First-principles data

- Ti4CAs3 (space group P63/mmc): DFT-r2SCAN largest atomic moment 0.44 μB, magnetisation 0.15 T, size of the spin polarisation at Fermi level 14 %, lead of parallel spins over the best other order 6 meV per magnetic atom
- Ac2AsI2 (space group R-3m): DFT (LDA) density 6.99 g/cm³, energy above competing phases -29 meV/atom, states at Fermi level 0.33 per eV per atom